- CsCl-type ScCd: r²SCAN E_f -0.33 eV per atom
- SbSiTe3 (R-3): r²SCAN+D3 E_f -0.14 eV per atom
- cubic CdO2: PBE0 E_f -0.53 eV per atom
- Pd3Se2 (R32): r²SCAN E_f -0.31 eV per atom
- Li6WO6 (R-3), spin-restricted: r²SCAN E_f -2.31 eV per atom
- Ca2NdTaO6 (Pc): r²SCAN E_f -3.42 eV per atom
- Ca3Ga2Sn2GeO12 (I41/acd): HSE E_f -2.30 eV per atom
- Pm6HgS4 (Cmcm): r²SCAN+rVV10 E_f -1.86 eV per atom
- BiPtSe (P213): r²SCAN+rVV10 E_f -0.39 eV per atom
- Mg2Te3O8 (C2/c): r²SCAN E_f -1.77 eV per atom
- Sc5Te3 (P63/mcm): r²SCAN+rVV10 E_f -0.94 eV per atom
- CaYAlO4 (I4mm): r²SCAN E_f -3.50 eV per atom
- Ba3ThS7 (Imm2): r²SCAN+rVV10 E_f -2.04 eV per atom
- Ra2Ta5O9 (P4/mmm): r²SCAN E_f -2.77 eV per atom
- Bi4Se3S3 (R3m): HSE06+D3 E_f -0.41 eV per atom
- Nd5Sb3 (P63/mcm): r²SCAN+rVV10 E_f -1.16 eV per atom